First-principles data

* sodium hexafluoroantimonate(V) in Fm-3m, +3% [111] uniaxial strain, lateral dimensions fixed: DFT-LDA conduction-band effective mass 0.84 m_e
* InGaAlP3 in P3m1: r2SCAN+D3(BJ) conduction-band effective mass 0.16 m_e